| crystal | case | functional | remark | initial-state Zr 3d binding-energy shift caused by the defect (one atom 2.0 Å from the defect's centre) [eV] | initial-state Zr 3d binding-energy shift caused by the defect (one atom 2.1 Å from the defect's centre) [eV] | initial-state O 1s binding-energy shift caused by the defect (mean over 2 atoms 2.3 Å from the defect's centre, the lower in value of 2 sorts there) [eV] | initial-state O 1s binding-energy shift caused by the defect (one atom 2.3 Å from the defect's centre, the higher in value of 2 sorts there) [eV] | initial-state O 1s binding-energy shift caused by the defect (one atom 2.4 Å from the defect's centre) [eV] | initial-state Zr 3d binding-energy shift caused by the defect (one atom 2.5 Å from the defect's centre) [eV] |
|---|---|---|---|---|---|---|---|---|---|
| bilayer of a-ZrO₂ on top of a-SiO₂ | interstitial H (charge -1; 3.1 Å into the amorphous ZrO2 from the interface; nearest its centre are H at 0.0 Å, Zr at 2.0 Å and Zr at 2.1 Å) in a stack | PBEsol on HSE06 geometries | atoms' shifts narrowly missed their lab check; one small model of the interface | -0.40 | -0.15 | -0.33 | -0.25 | -0.15 | 0.00 |